Simulation summary

| crystal | case | functional | remark | result |
|---|---|---|---|---|
| isolated neutral As–Pt atom pair | lowest state identified, negative values mean the platinum end is negative | scalar-relativistic r2SCAN | - | dipole moment at a separation of 0.35 Å -2.23 D; dipole moment at a separation of 0.4 Å -1.46 D; dipole moment at a separation of 0.45 Å -3.14 D; dipole moment at a separation of 0.5 Å -4.45 D; dipole moment at a separation of 0.6 Å -3.34 D; dipole moment at a separation of 0.7 Å -2.71 D |
| gaseous Nb(dmamp)2(NtBu)Cl | from the crystal with space group P21/c, 4 formula units per primitive cell, hypothetical packing copied from the Ta analogue | rev-vdW-DF2 | - | μ 3.53 D; average Nb-Cl bond distance 2.431 angstrom; average Nb-N bond distance 2.293 angstrom; average Nb-O bond distance 1.958 angstrom |
| gaseous SbH2(OSiMe3) | - | PBE0-D3(BJ) | - | μ 0.81 D; ε_HOMO -7.42 eV; theoretical HOMO/LUMO gap, ΔEH-L 6.36 eV; ZPE 337.5 kJ mol⁻¹; standard molar entropy at 298 K 440 J/(mol K); ω of the strongest IR band (harmonic) 939 cm-1 |
| isolated neutral Sc–Os atom pair | lowest state identified, negative values mean the osmium end is negative | scalar-relativistic r2SCAN | - | dipole moment at a separation of 1.3 Å -4.29 D; dipole moment at a separation of 1.4 Å -4.62 D; dipole moment at a separation of 1.5 Å -4.77 D; dipole moment at a separation of 1.6 Å -4.84 D; dipole moment at a separation of 1.8 Å -4.39 D; dipole moment at a separation of 2 Å -4.80 D |
| gaseous WOCl4(AsH3) | - | PBE0-D3(BJ) | - | μ 3.32 D; ε_HOMO -8.45 eV; theoretical HOMO/LUMO gap, ΔEH-L 3.85 eV; ZPE 86.0 kJ mol⁻¹; standard molar entropy at 298 K 460 J/(mol K); ω of the strongest IR band (harmonic) 370 cm-1 |
| gaseous Ag(C5Me5) | - | PBE0-D3(BJ) | - | μ 2.31 D; ε_HOMO -5.07 eV; theoretical HOMO/LUMO gap, ΔEH-L 2.79 eV; ZPE 577.9 kJ mol⁻¹; standard molar entropy at 298 K 491 J/(mol K); ω of the strongest IR band (harmonic) 3021 cm-1 |
| isolated neutral Na–I atom pair | lowest state identified, negative values mean the iodine end is negative | scalar-relativistic r2SCAN | - | dipole moment at a separation of 0.5 Å -0.42 D; dipole moment at a separation of 0.6 Å 4.22 D; dipole moment at a separation of 0.7 Å 3.14 D; dipole moment at a separation of 0.8 Å 1.10 D; dipole moment at a separation of 0.9 Å -0.24 D; dipole moment at a separation of 1 Å -1.06 D |
| isolated neutral Ir–Bi atom pair | lowest state identified, negative values mean the bismuth end is negative | scalar-relativistic r2SCAN | - | dipole moment at a separation of 1 Å 2.41 D; dipole moment at a separation of 1.1 Å 1.85 D; dipole moment at a separation of 1.2 Å 1.66 D; dipole moment at a separation of 1.3 Å 1.62 D; dipole moment at a separation of 1.4 Å 1.50 D; dipole moment at a separation of 1.5 Å 0.61 D |
| an isolated pair of neutral B and Cl atoms | lowest electronic state found, positive if the Cl end is positive | scalar-relativistic r2SCAN | - | dipole moment at a separation of 1.3 Å 4.13 D; dipole moment at a separation of 1.4 Å 3.67 D |
| gaseous IrH(acac)I(CO) | acac: acetylacetonate | ωB97X-D3(BJ) | - | μ 6.44 D |
| gaseous Mo(C11H19N2)2(NtBu)O (C11H19N2 has SMILES CC(C)(C)c1cc(C(C)(C)C)[n-]n1) | from the crystal with space group P-1, 2 formula units per primitive cell | rev-vdW-DF2 | - | μ 2.28 D; average Mo-O bond distance 1.714 angstrom; average Mo-N bond distance 2.089 angstrom |
| gaseous Co(EtCp)2 | - | PBE0-D3(BJ) | a ground state's spin is unsure | μ 0.59 D; ε_HOMO -4.26 eV; theoretical HOMO/LUMO gap, ΔEH-L 3.22 eV; ZPE 736.6 kJ mol⁻¹; standard molar entropy at 298 K 504 J/(mol K); ω of the strongest IR band (harmonic) 809 cm-1 |
| isolated neutral Co–Se atom pair | lowest state identified, negative values mean the selenium end is negative | scalar-relativistic r2SCAN | - | dipole moment at a separation of 0.25 Å -0.90 D; dipole moment at a separation of 0.3 Å 0.67 D; dipole moment at a separation of 0.35 Å 0.12 D; dipole moment at a separation of 0.4 Å 0.29 D; dipole moment at a separation of 0.45 Å 2.64 D; dipole moment at a separation of 0.5 Å 3.48 D |
| gaseous GeH2(NH3) | name: amminedihydridogermanium | ωB97M-V without VV10//ωB97X-D3(BJ) | - | dipole moment μ 4.73 D |
| gaseous AsCl2(NHMe) | - | PBE0-D3(BJ) | - | μ 2.92 D; ε_HOMO -7.78 eV; theoretical HOMO/LUMO gap, ΔEH-L 6.39 eV; ZPE 150.3 kJ mol⁻¹; standard molar entropy at 298 K 371 J/(mol K); ω of the strongest IR band (harmonic) 493 cm-1 |
| gaseous Co(SiCl3)(CO)3 | name: tricarbonyl(trichlorosilyl)cobalt | ωB97M-V without VV10//ωB97X-D3(BJ) | - | dipole moment μ 1.30 D |